DFT results

compound	space group	method	remark	result
film of CuInSe2(101) on Sr4P2O(110)	-	r2SCAN+rVV10 with HSE06 band edges	-	hole barrier from CuInSe2 into Sr4P2O -0.766 eV; electron barrier from Sr4P2O into CuInSe2 -1.93 eV
Mo2N(101) on a DyNiSb(110) substrate	-	r2SCAN+rVV10 with HSE06 band edges	this method failed a lab check: a barrier's change between two metals on one substrate; 4f levels left out	Schottky barrier Φn 0.307 eV; Schottky barrier Φp 0.125 eV
bilayer HfSeS	-	r2SCAN+rVV10	-	normal interface stiffness (Knn) 58.1 GPa/nm; interlayer shear stiffness 16.3 GPa/nm; spacing between the closest atomic planes of the two layers 3.08 Å
film of PbS(100) on SrHBr(001)	-	r2SCAN+rVV10 with HSE06 band edges	-	hole barrier from PbS into SrHBr 2.51 eV; electron barrier from SrHBr into PbS -1.82 eV
Ba2ZnN2(110)/MgF2(110)	-	r2SCAN+rVV10	-	work of separation W_sep 0.435 J/m^2; shortest distance across the interface 2.94 Å; interface dipole (ID) 0.0356 eV
PbTe(110)/rhombohedral Al2O3(01-12), coincidence cell 3	-	r2SCAN+rVV10	-	work of separation W_sep 0.577 J/m^2; shortest distance across the interface 2.53 Å; interface dipole (ID) -0.135 eV
Ru(0001) deposited on Sr-terminated SrSnO3(010)	-	r2SCAN+rVV10 with HSE06 band edges	-	Schottky barrier Φn 0.516 eV
film of ZnSe(111)A on RbSmO2(10-14)	-	r2SCAN+rVV10 with HSE06 band edges	4f levels left out	hole barrier from ZnSe into RbSmO2 2.07 eV; electron barrier from RbSmO2 into ZnSe -0.473 eV
Al(100) on an YScO3(001) substrate, coincidence cell 4	-	r2SCAN+rVV10 with HSE06 band edges	this method failed a lab check: a barrier's change between two metals on one substrate	Schottky barrier Φn 2.03 eV; Schottky barrier Φp 4.27 eV
film of AgAlTe2(110) on tetragonal PbTiO3(210)	-	r2SCAN+rVV10 with HSE06 band edges	-	hole barrier from AgAlTe2 into PbTiO3 1.55 eV; electron barrier from PbTiO3 into AgAlTe2 0.659 eV
HoS(100)/ScAs(100)	-	r2SCAN+rVV10	-	work of separation W_sep 1.92 J/m^2; shortest distance across the interface 2.73 Å; work function of HoS minus that of ScAs -1.96 eV
film of BaMg2As2(0001) on hexagonal MoTe2(0001)	-	r2SCAN+rVV10 with HSE06 band edges	-	hole barrier from BaMg2As2 into MoTe2 0.467 eV; electron barrier from MoTe2 into BaMg2As2 0.832 eV
Sr3MgO	Pm-3m	r2SCAN+rVV10	the magnetic order is undecided	net magnetization 0.07 μB per atom
KF(100)/K2HgO2(001)	-	r2SCAN+rVV10	-	work of separation W_sep 0.636 J/m^2; shortest distance across the interface 2.54 Å; interface dipole (ID) 0.986 eV
SrFI/GeS heterobilayer	-	r2SCAN+rVV10 with HSE06 band edges	-	electron barrier from GeS into SrFI 1.28 eV
film of Mg3NF3(100) on cubic GeTe(100), coincidence cell 2	-	r2SCAN+rVV10 with HSE06 band edges	-	hole barrier from Mg3NF3 into GeTe -3.30 eV; electron barrier from GeTe into Mg3NF3 1.90 eV
P-62m SrP(10-10) on I23 Bi12SiO20(110)	-	r2SCAN+rVV10	-	work of separation W_sep 1.40 J/m^2; shortest distance across the interface 2.33 Å; interface dipole (ID) -0.413 eV
film of LiCl(100) on SrSiO3(11-1)	-	r2SCAN+rVV10 with HSE06 band edges	-	hole barrier from LiCl into SrSiO3 0.303 eV; electron barrier from SrSiO3 into LiCl 1.74 eV
Tc(0001)/Ag2SO4(001)	-	r2SCAN+rVV10	this method failed a lab check: work of separation	work of separation W_sep 1.82 J/m^2
film of trigonal Si3N4(10-10) on tetragonal BaTiO3(110)	-	r2SCAN+rVV10 with HSE06 band edges	-	hole barrier from Si3N4 into BaTiO3 2.16 eV; electron barrier from BaTiO3 into Si3N4 5.02 eV
ZrSe2/ZrSeS heterobilayer	-	r2SCAN+rVV10 with HSE06 band edges	-	electron barrier from ZrSeS into ZrSe2 -0.0481 eV
Fm-3m Au(111) on Cmcm HfTe5(010)	-	r2SCAN+rVV10	-	work of separation W_sep 0.651 J/m^2; shortest distance across the interface 2.69 Å; work function of Au minus that of HfTe5 0.657 eV
film of AlGaAs2(112) [zincblende (110)] on BaSe(100)	-	r2SCAN+rVV10 with HSE06 band edges	-	hole barrier from AlGaAs2 into BaSe 0.963 eV; electron barrier from BaSe into AlGaAs2 0.0456 eV
HfSe3 on HfS2	-	r2SCAN+rVV10	-	Eb 15.2 meV Å⁻²; van der Waals gap 3.43 Å; interfacial dipole shift -0.112 eV